Simulation summary

Crystal	Case	Theory	Remark	Result
an isolated pair of neutral K and Cu atoms	lowest electronic state found, classical scattering by the repulsive part of the potential, by centre-of-mass energy	scalar-relativistic MP2	not checked against measurements	momentum-transport cross section for collisions at 100 eV 3.19 Å²; momentum-transport cross section for collisions at 300 eV 1.88 Å²; momentum-transport cross section for collisions at 1000 eV 1.01 Å²; momentum-transport cross section for collisions at 3000 eV 0.492 Å²
GaN (wurtzite), Mg content 8.33% and Si content 8.33% of cation sites	zero pressure, one Ga40Mg4Si4N48 SQS	r2SCAN	not checked against measurements	ε11^S (static, ⊥ c) 9.65; static dielectric tensor component ε33 at fixed strain 10.70
gaseous Mn(O2CH)⁻	sextet, anion of: (formato)manganese	ωB97X-D3(BJ)	-	smallest manganese–oxygen internuclear separation (central atom to ligand) 2.411 Å; longest center-to-ligand Mn–O distance 2.433 Å; angle O-Mn-O 55 °
dissociative electron ionisation of an isolated AlF3(CO) molecule into AlF3⁺, neutral CO and 2 outgoing electrons	-	ωB97M-V//ωB97X-D3(BJ)	not checked against measurements; unsure, as CCSD(T) disagrees	0 K thermochemical limit for the reaction 14.73 eV